{"compound": "P4/mmm TaRu(110) on R-3m Al4C3(0001)", "method": "r²SCAN+rVV10", "shortest interfacial contact distance [Å]": 2.29, "interface dipole potential [eV]": 1.71}
{"compound": "Fd-3m Si(100)/Fd-3m C(100), lattice match 4", "method": "r²SCAN+rVV10", "shortest interfacial contact distance [Å]": 1.89}
{"compound": "P4/mmm NbIr(100)/Pa-3 MgSe2(110)", "method": "r²SCAN+rVV10", "shortest interfacial contact distance [Å]": 2.56, "interface dipole potential [eV]": -0.682}
{"compound": "Pnma Co2Si(100) on C2/m As2Te3(201)", "method": "r²SCAN+rVV10", "shortest interfacial contact distance [Å]": 2.23, "interface dipole potential [eV]": -0.599}
{"compound": "R-3m PtCoO2(01-12) on F-43m TaRuSb(110)", "method": "r²SCAN+rVV10", "shortest interfacial contact distance [Å]": 2.01, "interface dipole potential [eV]": 0.888}
{"compound": "I41/amd WB(001) on Pn-3m SiC2N4(100)", "method": "r²SCAN+rVV10", "shortest interfacial contact distance [Å]": 1.50}
{"compound": "Fm-3m Au(111) on Pnma SrH2(100)", "method": "r²SCAN+rVV10", "shortest interfacial contact distance [Å]": 1.68, "interface dipole potential [eV]": 1.60}
{"compound": "Fm-3m Pt(110)/F-43m SiGe(110)", "method": "r²SCAN+rVV10", "shortest interfacial contact distance [Å]": 2.29, "interface dipole potential [eV]": 0.269}